Computed values

Zn3InAlSeS5 (R3, rhombohedral) by PET-OMat-S (machine-learned potential) → V/N 23 A^3/atom
Hf3TaN (Pm-3m, cubic) by PET-OMAD-S (machine-learned potential) → vL (polycrystal) 4.247 km/s, speed of sound (shear waves, polycrystal) 2.284 km/s, Debye temperature from elastic constants 294.6 K
Zr2MoWGe4Si4 (C222) by DFT (r2SCAN) → mass density 7.488 g/cm^3, avg. NN distance rNN 2.571 angstrom, lattice parameter along the a axis 8.709 angstrom, lattice parameter b 9.016 angstrom, c 4.886 angstrom, mean Zr-site bond distance (CN = 14) 2.977 angstrom
FrFeF6 (R-3, rhombohedral), fixed FrOsF6 cell by HISS → largest local magnetic moment (spin contribution) 2.678 Bohr magnetons
LiMgLaPd2 (I-4m2, tetragonal), [100] axis strained uniaxially by -0.8% by PET-OMAD-S (machine-learned potential) (remark: without LO-TO splitting) → ω_max(Γ) 408 1/cm
Al5P4Sb (I-4m2, tetragonal) by DFT (r2SCAN) (remark: without LO-TO splitting) → ω_max(Γ) 461 1/cm
Ba2Ag2Bi2SeS5 (Pm, monoclinic) by DFT-PBEsol → V/N 26 A^3/atom
CaZnSbH (P3m1) by DFT (r2SCAN) → lattice parameter along the a axis 4.333 angstrom, c 4.829 angstrom, mass density 4.827 g/cm^3, avg. NN distance rNN 2.118 angstrom, average distance between Sb and its 3 nearest neighbours 2.617 angstrom
V2TiReS8 (Pmm2) by HSE06+D3(BJ) → total magnetic moment per atom 0.1 μB per atom
BaMoO4 (barium molybdate) (P21/m, monoclinic) by r2SCAN+rVV10 (remark: doubtful: it includes the strain energy of another functional's geometry) → heat of formation -2.8 eV/atom; vs expt.: BaMoO4 (I41/a): formation enthalpy = -373.8 kcal/mol (298 K)
Ag4LiI5 (R-3m, rhombohedral), fixed Na4LiI5 cell by DFT (r2SCAN) → wavenumber of the lowest-lying optical phonon at the Brillouin zone centre (negative if imaginary) -59.21 1/cm, one-third of the trace of the high-frequency dielectric tensor 5.241, polarization-averaged long-wavelength refractive index 2.289
Sr3BeN2O (P4/mmm, tetragonal) by DFT (r2SCAN) → V/N 17 A^3/atom
K2H2TeS (Cm) by hybrid DFT (HSE06) → energy relative to the composition-weighted average of KHTe and KHS in their P1 forms 9.504 meV per atom
Zr2CN4 (P-3m1) by DFT-PBEsol → heat of formation -1.2 eV/atom
TaRhCo (P63/mmc, hexagonal) by DFT (LDA) → density of states within about 0.2 eV of the Fermi energy 0.926 states/eV per atom
SiGeO4 (Cc, monoclinic), biaxially strained by +1.6% in the (001) plane, cell otherwise fixed by hybrid DFT (HSE06) → calculated band gap 6.6 eV